Computed values

Q: What does r2SCAN+rVV10 give for one Ar atom in vitreous TiO2 (at one cell's lowest site, centred 2.3 Å from the nearest atom of the undisturbed glass, closest contact Ar to O 2.58 Å) (remark: not checked against measurements; a learned potential made the glass)?
A: The ΔE_sol (free gas → dissolved state, negative if exothermic) is 1.17 eV and the zero-point energy correction to the solution energy is 0.03 eV.

Q: What does HSE06-D3(BJ)//r2SCAN+rVV10 give for the reaction O-H* + HfCpCl3 → O-Hf(C5H5)Cl2* + HCl (HfCpCl3 = trichloro(cyclopentadienyl)hafnium) on amorphous WO3 slab with a surface OH density of 4.1 per nm², modeling the native oxide on tungsten (1.46 nm² cell) (remark: not checked against measurements; one patch of a glass that a learned potential made)?
A: The ΔE_r for forming the adsorbed products from the non-interacting reactants is -0.85 eV, the E(separated products) − E(separated reactants) is -0.81 eV and the product desorption energy is 0.04 eV.

Q: What does PBEsol on r2SCAN+rVV10 geometries give for rs-MgO (16-f.u. supercell, 2 Mg replaced with Be) (one quasi-random cell, (001) film at -1% biaxial strain, space group P1, pseudocubic axes a ≤ b) (remark: not checked against measurements)?
A: The ⟨Z*_aa⟩ of O is -1.96 e, the site-averaged b-axis Born effective charge of oxygen is -1.96 e and the mean Born effective charge Z*_cc of O is -1.96 e.

Task: estimate the dielectric-dependent range-separated hybrid r2SCAN result for free-standing hexagonal BN monolayer with one B atom replaced by O (remark: the same atoms are lower as another defect; such values missed their lab check).
Answer: (+/0) donor level above the valence band 1.39 eV, absolute (+1/0) transition level (vacuum level = 0) -6.45 eV, acceptor ionization energy (0/-) 4.85 eV and absolute (0/-1) transition level (vacuum level = 0) -2.99 eV